Simulation summary

VASP (PBEsol, Makov-Payne) run on fourfold vacancy beside Al in HfO2 at Δμ(O) = −3 eV finished: first-electron trap depth = 1.10 eV, relaxation energy E_rel of the first electron = 1.21 eV, defect correlation energy U = 0.179 eV